La$_{6}$Bi$_{3}$SbAs$_{2}$ (space group C2/m, #12); HSE06; calculated electronic band gap E$_{g}$ with SOC included: 0.00 eV
Pa4H15 (space group I-43d); r2SCAN; calculated electronic band gap E$_{g}$ with SOC included: 0.00 eV
La4PdTe3 (space group P2/c); r2SCAN+rVV10; calculated electronic band gap E$_{g}$ with SOC included: 0.00 eV
NaReNiP$_{2}$ (space group I$\bar{4}$m2, #119); HSE06; calculated electronic band gap E$_{g}$ with SOC included: 0.00 eV